According to r2SCAN+SOC, a neutral hydrogen interstitial (H_i) in LaCu5 (space group No. 216) (24-atom cell, La-rich) (remark: doubtful: it includes the strain energy of another functional's geometry) has a ΔE_f of -0.1 eV.